Simulation summary

formula, symmetry, theory, remark, result
triclinic Ag4ZrIr3(SO4)8, P-1, r2SCANh, the magnetic order is undecided, magnetic moment 0.02 μB per atom
ThTiO4, I41/a, r2SCAN+rVV10, -, volume 13.0 Å³ per atom
corundum-type Mg4Ta2O9, P-3c1, HSE06, -, "complexity factor of the electrons in HSE06 0.9; electron mass in HSE06, in the lightest direction 1.02 mₑ; electron mass in HSE06, in the heaviest direction 1.69 mₑ; least vertical distance from the electrons' band to the next, near its edge, in HSE06 0.22 eV; assured complexity factor of the electrons in HSE06 0.9; assured density-of-states mass of the electrons in HSE06 1.30 mₑ"
Li6Ni9(PO4)8, P-1, r2SCAN+U, the magnetic order is undecided, largest atomic moment 1.73 μB; magnetisation 0.04 T; lead of parallel spins over the best other order -7 meV per magnetic atom